First-principles data

- La6In2Au10Ag3Ga9 (C2), middle pair: r2SCAN meta-GGA (remark: doubtful) pair interaction energy E<sub>int</sub> (negative values indicate attraction) 0.132 eV
- rhombohedral SrCaNF (R3m, #160), (11-20) facet, 5.4 Å thin film: r2SCAN+SOC surface energy γ 1.20 J/m²